Calculated properties

crystal  space group  case  method  density of states within about 0.2 eV of the Fermi level [states/eV per atom]
HfZrCN  P21/m  (010) surface plane, 8.1 Å slab  PBE  0.254